Calculated properties

CaTiS3 (Pm-3m)
functional: r2SCAN
electronic density of states near the Fermi level (within about 0.2 eV): 0.215 states/eV per atom

VIrGe (P-42m), on the lattice of TaIrGe
functional: optB86b-vdW
electronic density of states near the Fermi level (within about 0.4 eV): 0.534 states/eV per atom

WZr2Se3Te3 (Cm), P = 4 GPa
functional: rVV10
volume: 25 Å^3/atom

Ge (P4_32_12), under biaxial strain of +0.5% in the (001) plane
functional: PBEsol
CBM effective mass: 0.07 m₀
experiment: unstrained Ge (Fd-3m): electron mass = 1.64 m_e (heavy electrons (larger of two masses))